Relaxed structures from a DFT study of interstitial O near the interface of HfO2/SiO2 on Si0.5Ge0.5(001) strained to Si

They can include metastable forms and reference structures, such as a clean host or a free molecule. Learned potentials proposed many of the starting structures, and made any amorphous part.

A periodic cell (Ge80H8Hf66O261Si164, charge -1, net moment 1 μB), relaxed in HSE06:
579
Lattice="10.8885 10.8885 0 -10.8885 10.8885 0 1.0953 -0.3708 38.3968" pbc="T T T"
O -8.034 13.613 0.009
O 2.852 13.614 0.009
O -2.565 8.105 0.06
Si -1.424 9.256 0.149
O -2.565 18.99 0.06
Si -1.425 20.143 0.148
Si 1.971 7.045 0.246
Si -6.855 9.427 0.236
Si 4.034 9.427 0.236
Si -6.857 14.731 0.172
Si 4.03 14.731 0.171
Si 1.97 17.933 0.246
Si 1.604 1.719 0.277
Si 1.602 12.607 0.278
Si -3.671 6.957 0.353
Si -3.412 12.679 0.446
Si 7.476 12.679 0.445
Si -3.671 17.843 0.354
Si -1.779 3.599 0.451
Si -1.779 14.488 0.453
Si 0.207 8.097 1.446
Si 0.206 18.984 1.445
Ge -5.285 8.216 1.533
Ge 5.604 8.216 1.533
Si -8.054 10.967 1.507
Si 2.835 10.967 1.506
Si 3.018 5.47 1.579
Si -2.418 10.913 1.577
Si 8.469 10.911 1.575
Si -5.245 13.627 1.556
Si 5.642 13.626 1.554
Si 3.017 16.359 1.578
Ge 0.073 2.786 1.673
Si -2.578 5.398 1.688
Ge 0.072 13.673 1.675
Si -2.579 16.285 1.691
Si -1.123 6.778 2.935
Ge -9.352 9.505 2.889
Ge 1.538 9.506 2.89
Si -6.636 12.258 2.915
Si 4.252 12.257 2.915
Si -1.124 17.666 2.936
Ge 1.546 4.183 2.984
Ge -6.577 6.829 3.022
Ge 4.312 6.83 3.024
Ge -3.878 9.587 2.952
Ge 7.011 9.586 2.953
Ge 1.546 15.072 2.984
Ge -1.14 1.307 3.101
Ge -3.967 4.082 3.066
Ge -1.14 12.196 3.107
Ge -3.965 14.971 3.072
Si -2.502 8.153 4.299
Si -5.308 10.905 4.348
Si 5.58 10.905 4.348
Si -7.973 13.619 4.311
Si 2.914 13.619 4.311
Si -2.503 19.041 4.301
Si -2.534 2.725 4.41
Si 0.164 5.481 4.411
Si -7.97 8.213 4.358
Si 2.919 8.214 4.36
Ge -10.636 10.829 4.449
Si -2.533 13.614 4.42
Si 0.164 16.369 4.412
Ge -5.262 5.478 4.494
Ge 5.626 5.48 4.498
Ge 0.256 10.83 4.453
Ge 1.612 1.391 5.805
Si -1.175 4.086 5.781
Ge 4.186 4.087 5.802
Ge 1.57 6.834 5.759
Ge -3.827 6.861 5.826
Ge 7.062 6.861 5.831
Si -6.621 9.544 5.77
Ge -1.214 9.495 5.79
Si 4.269 9.545 5.773
Ge 9.673 9.497 5.79
Ge -3.911 12.235 5.762
Ge 6.982 12.235 5.756
Ge 1.611 12.284 5.81
Si -1.172 14.979 5.79
Ge 4.188 14.973 5.8
Ge 1.57 17.722 5.759
Si 0.164 2.725 7.171
Si -2.495 5.435 7.197
Si 2.898 5.497 7.202
Si -5.278 8.194 7.184
Ge 0.187 8.157 7.213
Si 5.611 8.195 7.19
Si -7.937 10.892 7.199
Si -2.534 10.904 7.175
Si 2.954 10.896 7.199
Si 8.348 10.903 7.176
Ge -5.271 13.621 7.185
Si 0.166 13.617 7.184
Ge 5.622 13.618 7.179
Si -2.495 16.325 7.205
Si 2.899 16.382 7.2
Ge 0.187 19.047 7.211
Si -1.185 1.357 8.553
Ge -3.89 4.102 8.605
Ge 1.542 4.102 8.559
Si -6.615 6.814 8.576
Ge -1.191 6.798 8.64
Si 4.274 6.817 8.583
Ge -9.318 9.545 8.613
Ge -3.875 9.537 8.577
Ge 7.013 9.537 8.588
Ge 1.567 9.553 8.61
Ge -6.627 12.269 8.628
Si -1.194 12.253 8.562
Ge 4.277 12.264 8.628
Ge -3.893 14.993 8.611
Ge 1.552 14.993 8.571
Ge -1.19 17.697 8.643
Si 2.936 2.814 9.982
Si 5.593 5.459 9.995
Si -7.935 8.159 9.991
Si -2.536 8.194 10.018
Si 2.951 8.173 9.987
Si 8.351 8.194 10.032
Ge -5.209 10.918 10.03
Si 0.114 10.88 9.96
Si 11.003 10.87 9.961
Si -2.538 13.581 9.979
Si 8.362 13.579 9.963
Si 2.954 13.694 9.983
Si 5.595 16.346 9.988
Ge 0.199 5.439 10.054
Ge 5.666 10.902 10.051
Ge 0.194 16.328 10.052
Ge 1.549 1.369 11.225
Ge 1.569 12.253 11.223
Ge -1.258 4.073 11.403
Si 4.287 4.117 11.43
Ge -3.916 6.811 11.379
Ge 6.985 6.796 11.391
Ge 1.593 6.855 11.433
Ge -6.583 9.522 11.407
Si -1.21 9.538 11.419
Ge 4.284 9.515 11.444
Si 9.688 9.534 11.434
Ge -1.278 14.989 11.403
Si 4.302 15.006 11.437
Ge 1.599 17.721 11.444
Ge -3.878 12.3 11.502
Ge 7.064 12.265 11.482
Si -7.961 10.985 12.643
Ge 0.168 2.642 12.695
Si 2.889 10.971 12.69
Ge 0.182 13.56 12.652
Si -2.583 5.478 12.809
Si 2.991 5.521 12.822
Si 0.169 8.213 12.795
Si 5.66 13.644 12.835
Si 2.979 16.369 12.85
Si 0.158 19.062 12.801
Ge 5.67 8.147 12.91
Ge -5.211 8.176 12.907
Si -2.571 10.822 12.884
Si 8.345 10.818 12.916
Si -5.249 13.704 12.883
Si -2.631 16.317 12.851
Ge 1.561 4.08 14.004
Ge -9.277 9.605 14.018
Si -1.191 6.833 14.142
Ge 1.494 9.691 14.1
Ge -1.071 12.13 14.125
Si -6.631 12.234 14.121
Si 4.31 12.212 14.103
Ge 1.562 14.914 14.052
Si -1.197 17.675 14.147
Ge 9.752 12.175 14.239
Ge 6.968 15.023 14.295
Ge 4.218 6.872 14.402
Ge -3.773 14.854 14.377
Ge 4.213 17.777 14.38
Ge -3.85 9.523 14.478
Ge 7.036 9.492 14.468
Si 0.003 5.225 15.324
Si 2.648 2.513 15.363
Si 2.738 13.355 15.374
Si 0.045 16.128 15.367
Si 0.557 0.199 15.498
Si -2.187 2.984 15.47
Si -7.621 8.811 15.512
Si 3.228 8.822 15.506
Si 5.059 10.441 15.475
Si -5.833 10.469 15.482
Si 5.917 5.677 15.606
Si -5.025 5.786 15.657
Si -2.607 7.831 15.771
Si 8.269 7.797 15.761
O 1.577 1.403 15.905
O -1.08 4.114 15.926
O 1.906 12.047 15.88
Si 0.376 11.497 15.993
Si -1.544 13.513 15.984
O 7.07 6.748 16.068
O -3.807 6.778 16.098
O -1.014 15.066 16.059
H 0.738 5.872 16.431
H 0.834 16.84 16.401
O 3.087 3.298 16.72
O 3.084 14.196 16.727
O -0.394 12.676 16.847
O 8.159 13.116 16.812
H -5.588 10.935 16.878
H 5.308 10.931 16.862
O -2.891 13.281 16.867
O 0.33 21.178 16.913
O 5.219 5.316 17.043
O -8.381 8.703 16.994
O 2.574 8.66 17.034
O 0.392 10.215 16.993
O 5.154 16.296 17.072
O -1.897 8.074 17.246
O -1.932 18.945 17.245
Si 1.376 9.326 17.912
Si 1.31 20.283 17.86
Si 2.596 3.399 18.254
O -0.845 5.904 18.327
Si 7.872 13.604 18.321
Si 2.604 14.256 18.269
O 6.479 14.419 18.264
O -0.786 16.824 18.346
O 1.065 3.973 18.355
Si -3.059 13.654 18.421
O 1.103 14.888 18.416
Si 5.294 4.68 18.502
Si -1.039 7.499 18.509
O -4.478 14.41 18.54
Si 5.324 15.525 18.466
Si -1.06 18.405 18.509
O 0.422 8.188 18.565
O 0.364 19.171 18.552
O -1.653 3.468 18.806
O 3.775 4.286 18.948
O -8.19 12.824 18.91
O 2.675 12.77 18.881
O -1.675 14.415 18.862
Si -0.373 4.482 18.952
O -8.886 10.285 19.022
O 3.839 15.079 18.961
Si -0.356 15.391 18.978
O 2.046 10.21 19.096
O -3.336 12.346 19.301
O 7.501 12.371 19.272
O -4.939 5.563 19.64
O 5.881 5.675 19.649
Si -8.793 11.674 19.847
O -1.819 7.767 19.942
Si 2.106 11.637 19.86
O -1.843 18.652 19.945
O 0.59 1.283 20.222
O 0.597 12.128 20.23
O -4.193 10.064 20.315
O 6.696 10.079 20.3
O -0.145 4.704 20.528
Si -3.314 11.415 20.594
Si 7.562 11.438 20.571
O -0.134 15.619 20.556
O -1.729 11.108 20.826
O 9.154 11.15 20.78
Si -4.489 5.183 21.146
Si -4.503 16.108 21.125
O -7.93 11.499 21.196
O 2.98 11.514 21.209
Si -0.471 1.038 21.384
O -3.045 4.535 21.427
Si -0.465 11.908 21.394
O -3.056 15.458 21.395
Si -1.657 7.991 21.54
Si -1.665 18.881 21.542
Hf -4.866 8.792 21.633
Hf 6.024 8.802 21.617
O -4.496 6.656 21.843
O 5.298 15.047 21.785
O -5.59 15.066 21.765
O 6.39 6.675 21.863
O -0.506 19.837 21.944
O 3.271 5.776 22.008
O -0.503 8.945 21.963
O -3.789 12.093 21.973
O 7.096 12.106 21.958
O 3.276 16.661 22.008
Hf -1.145 4.47 22.142
Hf -1.164 15.354 22.141
O -0.83 2.417 22.233
O -6.715 8.241 22.216
O 4.182 8.245 22.235
O -0.832 13.298 22.226
O -1.544 6.574 22.383
O -3.007 8.55 22.361
O 7.878 8.565 22.36
O -1.549 17.469 22.395
O 2.874 3.165 22.51
Si 3.91 4.385 22.527
O 1.586 7.718 22.491
O 2.864 14.057 22.523
Si 3.907 15.27 22.538
O 1.58 18.601 22.488
O 0.183 0.286 22.664
Si 3.044 7.202 22.712
O 0.199 11.174 22.679
Si 3.041 18.089 22.706
O -5.447 10.263 22.911
O 5.454 10.262 22.906
Hf -7.727 11.937 23.104
Hf 3.157 11.941 23.12
O 0.414 4.814 23.476
Hf 0.727 9.247 23.469
O 0.4 15.696 23.48
Hf 0.722 20.135 23.458
Hf -3.279 6.639 23.648
O -8.269 9.972 23.613
O 2.625 9.972 23.621
Hf -3.287 17.529 23.654
Hf 6.605 11.748 23.847
Hf -4.285 11.743 23.857
O -5.972 12.834 23.906
O 4.917 12.838 23.905
O 1.61 1.83 24.053
O 1.605 12.722 24.067
O 3.866 4.613 24.183
O -4.392 5.019 24.161
O 3.864 15.505 24.191
O -4.397 15.904 24.161
Hf -0.427 1.555 24.276
O -2.007 4.875 24.276
Hf -0.429 12.445 24.281
O -2.46 12.887 24.336
O 8.431 12.882 24.332
O -2.016 15.767 24.277
O 3.375 7.219 24.384
O -4.98 7.618 24.372
O 5.909 7.616 24.395
O 3.375 18.114 24.379
Hf 1.869 3.84 24.503
Hf -6.419 9.204 24.456
Hf 4.477 9.2 24.452
Hf 1.862 14.733 24.507
O 0.599 7.838 24.999
O 0.597 18.73 24.992
Hf -0.436 6.04 25.058
O -2.133 7.447 25.109
O -0.229 10.624 25.069
O 10.664 10.623 25.063
Hf -0.441 16.933 25.053
O -2.135 18.341 25.111
O -4.642 10.162 25.228
O 6.246 10.169 25.223
Hf 5.068 5.927 25.324
Hf -3.365 14.507 25.348
Hf 7.527 14.506 25.344
Hf 5.07 16.821 25.321
O -7.149 11.227 25.401
O 3.738 11.237 25.402
O 0.141 3.076 25.587
O 0.136 13.966 25.595
O 1.403 5.493 25.785
O 1.398 16.386 25.783
O -4.289 12.573 25.861
O 6.6 12.578 25.856
Hf -6.325 13.086 26.036
Hf 4.563 13.091 26.038
O 2.739 3.015 26.221
O 2.738 13.907 26.224
Hf 2.184 7.327 26.341
O -5.279 14.904 26.269
O 5.614 14.91 26.267
Hf 2.18 18.216 26.338
O -7.154 8.783 26.359
O 3.734 8.787 26.355
O -4.165 6.282 26.661
O 6.727 6.274 26.663
O 3.781 6.036 26.842
O 3.779 16.925 26.838
O -1.075 6.005 26.935
O -2.253 9.774 26.852
O 8.636 9.776 26.85
O -1.077 16.894 26.932
Hf -2.559 7.588 27.108
Hf 8.328 7.587 27.108
Hf -0.334 10.435 27.12
Hf 10.555 10.436 27.115
Hf -4.036 10.652 27.085
Hf 6.854 10.654 27.08
O 1.485 0.781 27.186
O -2.874 3.763 27.239
O 1.309 9.13 27.205
Hf -7.841 10.479 27.241
Hf 3.048 10.481 27.239
O 1.484 11.669 27.188
O -2.876 14.649 27.244
O 1.308 20.018 27.203
O -0.93 1.464 27.372
O -0.932 12.351 27.377
Hf 0.965 2.719 27.485
Hf 0.964 13.607 27.488
O -6.17 11.796 27.68
O 4.721 11.797 27.678
O -4.357 8.831 27.892
O 6.532 8.833 27.889
Hf -4.351 4.925 28.224
Hf -4.35 15.813 28.23
O -0.885 7.941 28.349
O -0.887 18.829 28.348
O 1.969 6.909 28.398
O 1.967 17.797 28.395
O -0.473 3.921 28.529
O -3.6 12.035 28.514
O 7.29 12.037 28.51
O -0.474 14.809 28.531
O 2.269 3.792 28.647
O 2.267 14.682 28.648
Hf -1.987 13.394 28.71
Hf 8.901 13.395 28.707
Hf 3.406 5.476 28.822
O -5.953 14.578 28.805
O 4.935 14.576 28.798
Hf 3.405 16.365 28.819
O -2.836 6.18 28.874
O -2.835 17.068 28.877
Hf -0.904 5.865 29.074
Hf -0.904 16.753 29.072
O -5.644 6.403 29.174
O 5.245 6.405 29.176
O -8.091 9.723 29.204
O 2.8 9.725 29.204
O -0.239 10.334 29.201
O 10.649 10.335 29.196
Hf 0.86 8.516 29.306
Hf 0.857 19.405 29.305
Hf -5.264 12.778 29.532
Hf 5.624 12.777 29.53
O 0.951 1.874 29.686
Hf -5.09 8.338 29.718
Hf 5.798 8.341 29.717
O 0.95 12.762 29.688
O -3.563 14.359 29.741
O 7.326 14.36 29.737
O -5.454 10.49 29.978
O 5.436 10.493 29.978
O -7.129 12.402 30.226
O 3.76 12.403 30.225
O 0.203 6.941 30.44
O 0.204 17.829 30.439
Hf 2.386 2.976 30.528
Hf 2.386 13.865 30.528
O -1.591 12.764 30.598
O 9.297 12.765 30.595
O 2.923 5.111 30.704
O -3.48 8.218 30.703
O 7.408 8.22 30.702
O 2.925 16 30.703
Hf -7.248 10.372 30.85
Hf 3.64 10.374 30.85
Hf 0.033 11.378 30.912
Hf 10.921 11.378 30.909
O -1.317 4.651 31.082
O -1.318 15.539 31.083
O -6.445 8.487 31.222
O 4.444 8.488 31.221
O 0.929 9.361 31.214
O 0.926 20.249 31.212
O -5.007 13.389 31.574
O 5.882 13.391 31.572
Hf -2.93 14.131 31.729
Hf 7.957 14.132 31.726
O 1.975 0.847 31.926
O 1.976 11.736 31.927
O 1.094 3.689 31.986
O 1.095 14.579 31.987
Si -0.275 4.494 32.294
Si -3.143 8.409 32.268
Si 7.744 8.409 32.267
Si -0.275 15.383 32.294
O 3.538 3.39 32.388
O -3.782 4.925 32.417
O 3.538 14.279 32.388
O -3.783 15.813 32.418
O -1.686 7.846 32.525
Hf 0.303 7.866 32.473
O -1.687 18.735 32.523
Hf 0.302 18.754 32.472
O 2.429 7.216 32.586
O -3.39 9.953 32.648
O 7.497 9.953 32.647
O -0.979 10.988 32.605
O 9.908 10.989 32.602
O 2.429 18.105 32.586
Hf 2.546 5.19 32.784
Si -6.031 13.49 32.843
Si 4.858 13.492 32.841
Hf 2.546 16.079 32.783
O 0.384 5.811 32.94
O 0.383 16.7 32.94
O -7.643 9.842 33.022
O 3.247 9.843 33.023
O -3.046 12.594 32.958
O 7.841 12.595 32.955
O -4.348 7.592 33.084
O 6.539 7.592 33.083
O -6.609 12.01 33.203
O 4.28 12.011 33.202
O 4.765 5.956 33.271
Hf -6.799 7.955 33.287
Hf 4.09 7.955 33.286
Si -2.447 11.137 33.254
Si 8.441 11.138 33.251
Si -8.116 11.363 33.315
Si 2.774 11.364 33.316
O 4.766 16.845 33.271
O -1.078 3.577 33.399
Si -4.476 5.943 33.424
Si 6.412 5.943 33.424
O -1.078 14.465 33.399
O -5.436 14.201 34.182
O 5.452 14.202 34.181
O 0.322 8.713 34.265
O 0.321 19.602 34.264
O 1.947 0.778 34.629
O 1.948 11.666 34.629
O 2.474 5.211 34.742
O 2.475 16.099 34.741
O -3.67 5.846 34.836
O -3.671 16.735 34.837
O -2.597 10.955 34.874
O 8.292 10.957 34.872
Si -0.871 3.425 35.061
O 3.453 7.621 35.141
Si -0.871 14.313 35.061
O 3.452 18.51 35.141
O 0.65 2.869 35.413
O 0.65 13.758 35.413
O -1.22 4.905 35.587
O -1.595 7.455 35.579
O -2.068 13.388 35.583
O 8.82 13.389 35.582
O -1.222 15.793 35.587
O -1.596 18.342 35.579
O 3.51 2.525 35.657
Si -0.103 8.134 35.7
O 3.51 13.413 35.657
Si -5.754 13.674 35.709
Si 5.134 13.675 35.708
Si -0.104 19.021 35.7
Si 1.984 1.937 35.771
Si -2.367 6.05 35.797
Si 2.479 6.459 35.764
O -4.665 12.452 35.828
O 6.223 12.453 35.827
Si 1.984 12.826 35.771
Si -2.368 16.937 35.798
Si 2.478 17.347 35.764
Si -3.055 12.128 35.884
Si 7.834 12.129 35.882
O 0.973 6.983 36.048
O 0.972 17.87 36.047
O -0.048 9.203 36.951
O -5.423 14.663 36.963
O 5.464 14.664 36.962
O -0.048 20.09 36.95
O 1.906 1.222 37.218
O 2.896 5.889 37.226
O 1.905 12.111 37.218
O 2.895 16.778 37.226
O -2.976 5.956 37.295
O -2.976 16.843 37.296
H -5.167 9.608 37.386
H 5.722 9.608 37.385
O -2.738 11.673 37.387
O 8.15 11.673 37.385
H -0.228 3.647 37.509
H -0.227 14.536 37.511
O -6.879 7.938 38.22
O 4.009 7.939 38.221
